DFT results

* normal spinel magnesium indium oxide(100), half a layer of Mg termination above In<sub>2</sub>O<sub>4</sub>: DFT-r2SCAN filled surface states above valence top 0.45 eV, tensile surface stress averaged over directions 0.7 N/m
* α-calcium fluoride(331), F termination above Ca: DFT-r2SCAN filled surface states above valence top 0.15 eV, tensile surface stress averaged over directions 1.0 N/m
* Sr<sub>3</sub>Ni<sub>2</sub>O<sub>6</sub>(11-20) in R-3c, rhombohedral, 2 Sr termination above 2 O: r²SCAN+U filled surface states above valence top 0.37 eV, tensile surface stress averaged over directions 1.8 N/m
* K<sub>2</sub>SnCl<sub>4</sub>·H<sub>2</sub>O(001) in Pnma, orthorhombic, half a layer of Cl termination above H (out of HO), Sn, O (out of HO), H, half a layer of Cl, 2 K, 2 Cl, 2 Cl, 2 K, 2 Cl, H, HO, Sn, Sn, HO, H, 2 Cl and 2 K: DFT-r2SCAN filled surface states above valence top 0.46 eV, empty surface states below conduction bottom 0.22 eV, tensile surface stress averaged over directions 0.0 N/m
* ordered Mg<sub>0.75</sub>Cd<sub>0.25</sub>S(210) in P-43m, cubic, half a layer of Mg termination above 2 S: DFT-r2SCAN filled surface states above valence top 0.56 eV, tensile surface stress averaged over directions 0.4 N/m
* tetragonal zirconium oxysulfide(101) in P4/nmm, tetragonal, S termination above O: DFT-r2SCAN filled surface states above valence top 0.15 eV, tensile surface stress averaged over directions 4.1 N/m
* CaV<sub>2</sub>O<sub>6</sub> (calcium metavanadate) in C2/m, monoclinic, (010) facet, CaV<sub>2</sub>O<sub>6</sub> termination above CaV<sub>2</sub>O<sub>6</sub>: DFT-r2SCAN filled surface states above valence top 0.28 eV, tensile surface stress averaged over directions 0.8 N/m
* ZnTiN<sub>2</sub> (zinc titanium nitride) in I-42d, tetragonal, (102) facet, ZnTiN<sub>2</sub> termination above ZnTiN<sub>2</sub>: DFT-r2SCAN filled surface states above valence top 0.35 eV, empty surface states below conduction bottom 0.27 eV, tensile surface stress averaged over directions 0.4 N/m
* K<sub>3</sub>MnCrO<sub>8</sub>(11-20) in R3m, rhombohedral, 2 O termination above K<sub>3</sub>MnCrO<sub>4</sub>: DFT-r2SCAN filled surface states above valence top 0.37 eV, tensile surface stress averaged over directions -0.1 N/m
* Rb2S5 in P212121, (011) surface, ending in Rb (out of Rb2S2) over half a plane of S, RbS2 (out of Rb2S2) and S: r²SCAN+rVV10 filled surface states above valence top 0.46 eV, empty surface states below conduction bottom 0.34 eV, tensile surface stress averaged over directions 0.0 N/m
* Al<sub>2</sub>TiO<sub>5</sub> (aluminium titanate) in Cmc2<sub>1</sub>, orthorhombic, (100) facet, Al<sub>2</sub>TiO<sub>5</sub> termination above Al<sub>2</sub>TiO<sub>5</sub>: DFT-r2SCAN filled surface states above valence top 0.42 eV, tensile surface stress averaged over directions 2.7 N/m
* CsDyMo2O8 (10-1) in #13, terminated by half a plane of O, with O beneath: DFT-r2SCAN (remark: 4f levels left out) filled surface states above valence top 0.18 eV, tensile surface stress averaged over directions 0.4 N/m
* C12H10Eu2O16 in P-1, (010) surface, ending in O over O and EuH: r²SCAN+rVV10 filled surface states above valence top 0.22 eV, tensile surface stress averaged over directions 0.4 N/m
* Cs<sub>3</sub>SbS<sub>4</sub>·H<sub>2</sub>O(100) in P2<sub>1</sub>/c, monoclinic, S termination above Cs: r²SCAN+rVV10 filled surface states above valence top 0.23 eV, tensile surface stress averaged over directions 0.3 N/m
* orthorhombic cesium perrhenate(011), half a layer of O termination above Re, half a layer of O and O: DFT-r2SCAN filled surface states above valence top 0.48 eV, tensile surface stress averaged over directions 0.0 N/m
* Zn<sub>2</sub>GaO<sub>2</sub>N(010) in Cmc2<sub>1</sub>, orthorhombic, Zn<sub>2</sub>GaO<sub>2</sub>N termination above Zn<sub>2</sub>GaO<sub>2</sub>N: DFT-r2SCAN filled surface states above valence top 0.33 eV, tensile surface stress averaged over directions -1.3 N/m
* K<sub>3</sub>LiP<sub>2</sub>O<sub>7</sub>(010) in C222<sub>1</sub>, orthorhombic, Li termination above half a layer of K and 2 O: DFT-r2SCAN filled surface states above valence top 0.31 eV, tensile surface stress averaged over directions 0.1 N/m
* swedenborgite (NaBe<sub>4</sub>SbO<sub>7</sub>), (10-10) facet, half a layer of O termination above NaBeSbO: DFT-r2SCAN filled surface states above valence top 1.57 eV, empty surface states below conduction bottom 0.76 eV, tensile surface stress averaged over directions 0.8 N/m
* NaLaNiWO<sub>6</sub>(100) in P2<sub>1</sub>/m, monoclinic, 2 O termination above O and LaNiW: r²SCAN+U filled surface states above valence top 0.23 eV, empty surface states below conduction bottom 0.76 eV, tensile surface stress averaged over directions 0.0 N/m
* Ca<sub>2</sub>CoIrO<sub>6</sub>(010) in P2<sub>1</sub>/c, monoclinic, O termination above O, pattern: 1 of 2 that end so: r²SCAN+U filled surface states above valence top 0.42 eV, tensile surface stress averaged over directions 0.4 N/m
* double perovskite Ba<sub>2</sub>MgMoO<sub>6</sub>(110), 2 O termination above Ba<sub>2</sub>MgMoO<sub>2</sub>: DFT-r2SCAN filled surface states above valence top 0.49 eV, tensile surface stress averaged over directions 0.3 N/m
* Gd<sub>3</sub>CuO<sub>6</sub>(01-1) in P-1, triclinic, half a layer of CuO<sub>2</sub> termination above GdO: DFT-r2SCAN filled surface states above valence top 0.18 eV, tensile surface stress averaged over directions -0.3 N/m
* BaGa<sub>4</sub>O<sub>7</sub>(10-10) in P6<sub>3</sub>/m, hexagonal, BaGa<sub>2</sub>O<sub>4</sub> termination above Ga<sub>4</sub>O<sub>6</sub>: DFT-r2SCAN filled surface states above valence top 0.43 eV, tensile surface stress averaged over directions 1.0 N/m
* SrAs<sub>2</sub>O<sub>6</sub>(10-11) in P6<sub>3</sub>/mcm, hexagonal, O termination above O and As: DFT-r2SCAN filled surface states above valence top 0.58 eV, tensile surface stress averaged over directions 1.0 N/m
* BiRuSbO<sub>6</sub>(10-12) in P-31c, trigonal, 2 O termination above 2 O and RuSb: DFT-r2SCAN filled surface states above valence top 0.14 eV, tensile surface stress averaged over directions 0.0 N/m
* ZnV<sub>2</sub>O<sub>6</sub> (zinc metavanadate) in Pbcn, orthorhombic, (110) facet, O termination above O and V: DFT-r2SCAN filled surface states above valence top 0.64 eV, tensile surface stress averaged over directions 0.0 N/m
* Mg<sub>2</sub>PdO<sub>4</sub>(010) in Cmmm, orthorhombic, half a layer of PdO<sub>2</sub> termination above O: DFT-r2SCAN filled surface states above valence top 0.41 eV, empty surface states below conduction bottom 0.47 eV, tensile surface stress averaged over directions 1.2 N/m
* type-I clathrate silicon(100), half a layer of Si termination above 2 Si: DFT-r2SCAN filled surface states above valence top 0.68 eV, empty surface states below conduction bottom 0.37 eV, tensile surface stress averaged over directions 0.9 N/m
* SrPdWO<sub>6</sub>(11-20) in P312, trigonal, O termination above O: DFT-r2SCAN filled surface states above valence top 0.11 eV, empty surface states below conduction bottom 1.28 eV, tensile surface stress averaged over directions -0.1 N/m
* β-silicon nitride(11-20), half a layer of N termination above Si: DFT-r2SCAN filled surface states above valence top 0.82 eV, empty surface states below conduction bottom 1.82 eV, tensile surface stress averaged over directions 4.4 N/m
* SrZnNi(PO<sub>4</sub>)<sub>2</sub>(001) in P-1, triclinic, Sr termination above O: r²SCAN+U filled surface states above valence top 0.10 eV, empty surface states below conduction bottom 0.20 eV, tensile surface stress averaged over directions 0.2 N/m
* cubic barium tin oxide(110), half a layer of O termination above BaSnO: DFT-r2SCAN filled surface states above valence top 0.43 eV, tensile surface stress averaged over directions 0.0 N/m